Simulation summary

compound & case & method & remark & work function φ [eV] \\
\hline
HfSeTe & 2D slab & GGA-PBE & - & 4.77 \\
CrSe$_{2}$ & 2D slab, two layers, turned 180°, Se over Se & HSE & doubtful: this k-mesh is coarse for a metal & 6.44 \\